## zincblende boron nitride, point defect Mg_B, charge 0, spin 1/2, about C3v symmetry, nucleus: B with 4 N at 1.53 to 1.57 Å, 1.53 Å from the atom with the most spin, mean of 3 alike
r2SCAN on HSE06 geometries results
e²qQ/h for ¹¹B: 0.33 MHz
net unpaired spin inside the atomic Voronoi polyhedron: -0.004 electrons